Calculated properties

A C atom (in C12H14Hf; bonded to 3 H and C; 2.4 Å above the adsorbate-free surface's top heavy atom) of the adsorbed product of the step O-H* + O-Hf(MeCp)2(OMe)* → (O)2Hf(MeCp)2* + MeOH (earlier: Hf(MeCp)2Me(OMe) binds at O-H and loses Me as CH4) on hydroxylated monoclinic HfO2(-111), with 2.3 terminal OH and 2.3 bridging OH per nm² (coverage 0.76 per nm²) was studied in HSE06 ΔSCF on r2SCAN+rVV10 geometries (remark: its lab check passed, but had no case like this; the product may have lower forms), where its C 1s binding energy (referenced to the vacuum level of the adsorbate-free surface, calibrated to one measured line) equals 290.20 eV.
A C atom (in C4H10AlO; bonded to 3 H and C; one of 2 alike) of reacted AlMe2(OiPr) (split into C4H10AlO (on Si) and CH3 (on Si)) on bare Si(100) p(2×2) surface with tilted dimers (0.85 nm⁻² coverage) was studied in HSE06 ΔSCF on r2SCAN+rVV10 geometries (remark: its lab check passed, but had no case like this; other products may be lower), where its C 1s binding energy (referenced to the vacuum level of the adsorbate-free surface, calibrated to one measured line) equals 290.41 eV.
Within PBEsol ΔSCF on r2SCAN+rVV10 geometries, a C atom (in C6H6N; bonded to N and 2 C) of the adsorbed product of the step OH* + aniline → NHPh* + H2O on hydroxylated α-Al2O3(0001), with 15.3 bridging OH per nm² (coverage 0.73 per nm²) (remark: the product may have lower forms) is found to have a C 1s binding energy (referenced to the vacuum level of the adsorbate-free surface, calibrated to one measured line) of 289.64 eV.
A C atom (bonded to 3 H and C; C-C 1.50 Å) of intact adsorbed acetone on clean Mo(110) surface (0.89 nm⁻² coverage) was studied in PBEsol ΔSCF on r2SCAN+rVV10 geometries, where its C 1s core-level binding energy relative to EF (calibrated against one experimental peak) equals 284.64 eV.
Within RPBE ΔSCF on r2SCAN+rVV10 geometries, a C atom (in C8H8O2Ru; bonded to O and Ru, and to 3 Ru of the surface; one of 2 alike) of reacted tricarbonyl(1,3-cyclohexadiene)ruthenium (split into C8H8O2Ru (on Ru) and CO (on Ru)) on clean Ru(0001) surface (0.99 nm⁻² coverage) (remark: its lab check passed, but had no case like this; other products may be lower) is found to have a C 1s core-level binding energy relative to EF (calibrated against one experimental peak) of 285.24 eV.
A C atom (bonded to 2 H, C and S) of intact adsorbed EtSH on pristine NiAl (110) facet (1.08 nm⁻² coverage) was studied in r2SCAN ΔSCF on r2SCAN+rVV10 geometries (remark: its lab check passed, but had no case like this), where its C 1s core-level binding energy relative to EF (calibrated against one experimental peak) equals 285.36 eV.
Within RPBE ΔSCF on r2SCAN+rVV10 geometries, a C atom (bonded to H, 2 C and Hf; one of 5 alike) of intact adsorbed HfCp(NMe2)3 on CoSi2(111) (bare, Si-Co-Si termination) (0.91 nm⁻² coverage) (remark: its lab check passed, but had no case like this; the hole is probably overscreened in this small cell; a charge-transfer final state, so the main line may lie higher) is found to have a C 1s core-level binding energy relative to EF (calibrated against one experimental peak) of 285.14 eV.
Within HSE06 ΔSCF on r2SCAN+rVV10 geometries, a C atom (in C5H15N2Si; bonded to 3 H and N; one of 4 alike) of the adsorbed product of the step O-H* + SiMe2(NMe2)2 → O-SiMe(NMe2)2* + CH4 on SiO2 (amorphous, 4.1 surface OH per nm²) (0.69 nm⁻² coverage) (remark: its lab check passed, but had no case like this; one small patch, and a learned potential made the glass; the surface is metastable, as it has a lower form; the product may have lower forms) is found to have a C 1s binding energy (referenced to the vacuum level of the adsorbate-free surface, calibrated to one measured line) of 290.96 eV.
A C atom (bonded to 3 H and Si; one of 3 alike) of intact adsorbed SiMe3(OMe) on bare RuAl(110) (coverage 1.00 per nm²) was studied in r2SCAN ΔSCF on r2SCAN+rVV10 geometries (remark: its lab check passed, but had no case like this; at best metastable, as a reacted form is lower; the hole is probably overscreened in this small cell; a charge-transfer final state, so the main line may lie higher), where its C 1s core-level binding energy relative to EF (calibrated against one experimental peak) equals 285.30 eV.
A C atom (bonded to 3 H and N; one of 2 alike) of intact adsorbed Me2NNH2 on clean Cu(111) surface (1.14 nm⁻² coverage) was studied in PBEsol ΔSCF on r2SCAN+rVV10 geometries (remark: its lab check passed, but had no case like this; the hole is probably overscreened in this small cell), where its C 1s core-level binding energy relative to EF (calibrated against one experimental peak) equals 286.24 eV.
A C atom (bonded to 3 H and Ga; one of 2 alike) of intact adsorbed GaMe3 on pristine TiN (100) facet (0.86 nm⁻² coverage) was studied in RPBE ΔSCF on r2SCAN+rVV10 geometries (remark: its lab check passed, but had no case like this; the hole is probably overscreened in this small cell), where its C 1s core-level binding energy relative to EF (calibrated against one experimental peak) equals 284.60 eV.
A C atom (bonded to 3 H and Si; C-Si 1.91 Å) of intact adsorbed SiMe3(NHSiMe3) on Ir(111), with a quarter layer of O in fcc hollows (2×2) (coverage 0.98 per nm²) was studied in RPBE ΔSCF on r2SCAN+rVV10 geometries (remark: its lab check passed, but had no case like this), where its C 1s core-level binding energy relative to EF (calibrated against one experimental peak) equals 283.04 eV.
A C atom (in C4H10Ga; bonded to 3 H and C; one of 2 alike) of reacted GaEt3 (split into C4H10Ga (on Co) and C2H5 (on Co)) on bare Co(0001) (coverage 1.19 per nm²) was studied in RPBE ΔSCF on r2SCAN+rVV10 geometries (remark: its lab check passed, but had no case like this; other products may be lower), where its C 1s core-level binding energy relative to EF (calibrated against one experimental peak) equals 284.44 eV.
Within r2SCAN ΔSCF on r2SCAN+rVV10 geometries, a C atom (bonded to H and 2 C; the highest in binding energy of 3 such; one of 3 alike) of gaseous triphenylbismuth (BiPh3) (isolated, in vacuum) (remark: its lab check passed, but lacked some of these elements) is found to have a C 1s CEBE (vs. vacuum, calibrated to one measured line) of 289.91 eV, a C 1s CLS relative to C coordinated to 4 H in an isolated CH4 molecule of -0.93 eV, a C 1s BE shift, initial-state part (reference: C bonded to 4 H in gas-phase CH4) of 0.74 eV and a final-state relaxation contribution to the C 1s chemical shift from carbon bonded to 4 hydrogen atoms in the free CH4 molecule of -1.67 eV.
A C atom (bonded to 2 H, O and C) of gaseous butanol (BuOH) (isolated, in vacuum) was studied in RPBE ΔSCF on r2SCAN+rVV10 geometries, where its C 1s CEBE (vs. vacuum, calibrated to one measured line) equals 292.00 eV and its C 1s CLS relative to C coordinated to 4 H in an isolated CH4 molecule equals 1.16 eV.
Within PBEsol ΔSCF on r2SCAN+rVV10 geometries, a C atom (bonded to 3 H and Si; one of 3 alike) of gaseous trimethyl(pyrrolidino)silane (SiMe3(NC4H8)) (isolated molecule) is found to have a C 1s CEBE (vs. vacuum, calibrated to one measured line) of 289.63 eV and a C 1s CLS relative to C coordinated to 4 H in an isolated CH4 molecule of -1.21 eV.